First-principles data

* orthorhombic PdNi2 (Immm, no. 71), Pt_Ni center, 25% Pt doping: r²SCAN average DOS within approximately ±0.4 eV of the Fermi level 0.954 states/eV per atom, near-E_F spin polarization -64.65 %, total spin magnetic moment of the cell 3.527 Bohr magnetons, max. atomic spin moment m_s 0.980 Bohr magnetons
* monoclinic Zn3SSe2 (Cc, no. 9), I_S center, 1-in-6 replacement: r2SCAN+D3(BJ) calculated widest DOS gap near the Fermi level E_F 1.948 eV, calculated energy gap between occupied and unoccupied states 0.000 eV
* monoclinic La6PtSe5 (C2/m, no. 12): HSE12s average DOS within approximately ±0.4 eV of the Fermi level 0.485 states/eV per atom
* TiZnGa, (11-20) film, about 8 Å thick, with Al for the outermost Ga: r²SCAN work function φ 4.6 eV